Computed values

[r²SCAN] Ni impurity at the bcc Mo Σ5 (310)[001] symmetric tilt GB, substituting for Mo, 3.19 solute atoms per nm² (remark: the solute changed the boundary's structure): minimum Ni-Mo distance = 2.43 Å, Bader charge on the nickel solute = -0.70 e, dilation normal to the GB plane relative to the clean GB = -0.18 Å